compound, space group, functional, remark, ΔE_mix vs. Cm Na2PbGeSe4 and Cm Na2PbGeTe4 [meV per atom]
Na2PbGeTe2Se2, No. 42, LDA, -, 4.620
Na2PbGeTe3Se, Cm, HSE06, doubtful: it includes the strain energy of another functional's geometry, -8.467